Relaxed structures from a DFT study of the aqueous cleavage of the Si-O bond of Si(OH)2F-OSiH3 (a cluster model of SiO2) by water (helped by HF); 3 further explicit waters

They can include metastable forms and fragments. Learned potentials proposed many of the starting structures.

The products' complex (2 F, 14 H, 7 O and 2 Si atoms, singlet), relaxed in B3LYP-D4 in a continuum of water:
25
pbc="F F F"
O -0.365 -0.171 2.913
Si 1.065 -0.287 2.147
O 1.749 1.109 1.714
F 2.13 -0.958 3.153
O -1.696 -0.941 -0.186
Si -2.89 -0.157 0.668
O 0.753 -1.295 0.914
F 1.002 0.661 -2.559
O -1.103 -0.399 -2.708
O 2.315 -1.302 -1.179
O 0.672 2.304 -0.384
H -0.479 0.453 3.645
H 1.366 1.599 0.927
H -4.038 -0.08 -0.265
H -3.272 -0.923 1.876
H -2.471 1.211 1.053
H -0.819 -1.119 0.242
H 1.39 -1.324 0.13
H 0.039 0.166 -2.653
H -1.366 -0.644 -1.772
H -1.041 -1.232 -3.203
H 3.232 -1.06 -0.975
H 1.965 -0.562 -1.722
H 1.036 3.181 -0.582
H 0.824 1.77 -1.194
